Computed values

Cu2HgAl2S5 in P1, Cm order with 37% unlike pairs by PBEsol => total energy minus that of the Cm configuration in which 68% of pairs are unlike 98.33 meV atom⁻¹